Computed values

Si(100)-p(2×2) + 0.8 HCl/nm², adsorbed on the bare buckled-dimer surface, periodic surface cell, 1.18 nm² in area by RPBE//r²SCAN+rVV10 (remark: r2SCAN+rVV10 missed its lab check on level shifts) -> shift of the vacuum level from the unmodified surface (against the potential deep in the slab) 0.09 eV
AlN(10-10), with one NH2 on each top Al and one H on each top N, after adsorbing 6.5 HF per nm², periodic surface cell, 0.93 nm² in area by RPBE//r²SCAN+rVV10 -> shift of the vacuum level from the unmodified surface (against the potential deep in the slab) 0.01 eV
hydroxylated (001) surface of anatase TiO$_2$, carrying 4.7 terminal OH per nm², with 0.8 HCl per nm² adsorbed, periodic surface cell, 1.28 nm² in area by rev-vdW-DF2//r²SCAN+rVV10 (remark: a rebuilt layer, which a real surface needn't reach) -> shift of the vacuum level from the unmodified surface (against the potential deep in the slab) -0.24 eV
initially bare monoclinic HfO2(-111), after replacing 5.3 O per nm² by 2 Br each, 1.31 nm² cell by RPBE//r²SCAN+rVV10 (remark: a rebuilt layer, which a real surface needn't reach) -> shift of the vacuum level from the unmodified surface (against the potential deep in the slab) 1.55 eV
a rearranged form of amorphous Al2O3 with F, after adsorbing 1.8 HF per nm², 1.11 nm² cell by r²SCAN+rVV10 (remark: a rebuilt layer, which a real surface needn't reach; one patch of a glass that a learned potential made) -> shift of the vacuum level from the unmodified surface (against the potential deep in the slab) -0.35 eV